DFT results

At the r2SCAN+rVV10 level, triclinic HfZrO<sub>4</sub>(001) [baddeleyite (001)] covered by TbMg(100) (remark: this method failed a lab check: work of separation) shows an ideal work of separation of 3.10 J/m2.
According to r2SCAN with HSE06 band edges, HfLu on amorphous ZrO2 (remark: a learned potential made the glass; doubtful) has a hole injection barrier of 4.301 eV.
According to r²SCAN, a largely disordered Ni<sub>3</sub>Hf gate electrode on Al<sub>2</sub>O<sub>3</sub> (remark: a learned potential made the glass) has a Φ<sub>m</sub>,vac (separated metal slab) of 3.720 eV and an unrelaxed W<sub>ad</sub> of 3.594 J/m2.
At the dielectric-dependent PBE0 level, the Si<sub>0.3</sub>Ti<sub>0.7</sub>O<sub>2</sub>–4H-SiC interface (remark: a learned potential made the glass) shows a calculated E<sub>g</sub> (insulator) of 5.903 eV.
At the r2SCAN with HSE06 band edges level, NbH2 on AlGaN2(0001) (remark: this method failed its lab check) shows an electron injection barrier of 2.13 eV and a hole injection barrier of 2.05 eV.
At the r2SCAN with hybrid band edges level, the Mg<sub>0.8</sub>La<sub>0.2</sub>O<sub>1.1</sub>–4H-SiC interface (remark: a learned potential made the glass) shows a VBO (barrier for holes) of 2.173 eV.
At the r2SCAN with HSE06 band edges level, 4H-SiC(000-1) contacted by PdZn (remark: this method failed its lab check) shows an electron injection barrier of 1.30 eV and a hole injection barrier of 1.84 eV.
At the r2SCAN+rVV10 with HSE06 band edges level, ML MoSSe (Se side down) supported on graphite (remark: this method failed a lab check: a barrier's change between two contacts, against spectra) shows an electron injection barrier of 0.89 eV and a hole injection barrier of 1.057 eV.
At the r2SCAN+rVV10 with HSE06 band edges level, the β-silicon nitride-structured Si<sub>3</sub>N<sub>4</sub>(10−10)/Cu(111) interface shows an electron injection barrier of 3.76 eV.
At the r2SCAN+rVV10 level, BaTe(100) covered by Fe(111) (remark: this method failed a lab check: work of separation) shows an ideal work of separation of 1.07 J/m2.
According to r²SCAN, substitutional Te on the Ge site at the GeO<sub>2</sub>/Ge(001) interface (1.55×10¹⁴ per cm²) (remark: energies inside the oxide are probably several eV too high; a lone dopant may differ; an idealized interface; this method failed its lab check) has an E(Ge site, interior of Ge) − E(main interface site) of 1.58 eV, an E(Ge site, 6th atomic layer of Ge) − E(main interface site) of 1.60 eV, a relative energy (Ge site in the 3rd Ge atomic layer vs. main interface site) of 0.83 eV, a site energy when replacing a host atom in the second germanium atomic layer, with the main interface site taken as zero of 0.00 eV, a site energy w.r.t. the main interface site (substitutional, 1st Ge atomic layer) of 1.41 eV and a substitutional site energy on the O site at the interface, relative to the main interface site of 0.03 eV.
According to r2SCAN+rVV10, SnF<sub>3</sub>(100) covered by WN(10-10) (remark: this method failed a lab check: work of separation) has an ideal work of separation of 0.40 J/m2.